Calculations on TiPt₃Au₂ [Cmmm] with HISS yield a mean atomic volume of 15.7 Å^3/atom.
With r2SCAN meta-GGA, we obtain for FePtP₆ [C2/m] a d_avg (P site to first-shell neighbours) of 2.294 Å.
With HSE06 hybrid DFT, we obtain for Cu₆BiSn [P-6m2] (remark: without LO-TO splitting) a highest phonon wavenumber at q = 0 (without LO–TO splitting) of 193 cm^-1.
Calculations on B19 MoRh [Pmma] (-1.2% uniaxial strain along [100]) with PET-MAD-S 1.6 (machine-learned potential) yield a mean atomic volume of 14.4 Å^3/atom.
Calculations on GaAlBSb₃ [Cm] with HSE06 hybrid DFT yield a crystallographic density Dx of 5.240 g/cm³, an average nearest-neighbour interatomic distance of 2.413 Å, an a-axis length of 13.72 Å, a b lattice parameter of 4.093 Å, a lattice parameter c of 5.909 Å and an interaxial angle β in the conventional cell of 115.4 degrees.
Calculations on K₄F₃Br [Pmmm] with r2SCAN meta-GGA yield a computed electronic band gap of 5.17 eV.
With PBEsol+DMFT, we obtain for Co₃Al₂ [R-3m] (under uniaxial strain of -1.6% in the [0001] direction) a largest persistent d-electron local moment in the paramagnet of 0.501 Bohr magnetons, a max. instantaneous d moment of 1.464 Bohr magnetons and a mass enhancement factor of 1.860.
With DFT (PBEsol), we obtain for SrSn₃Ti₄O₁₂ [Amm2] (12 GPa) (remark: doubtful) an electron band mass of 0.81 m₀.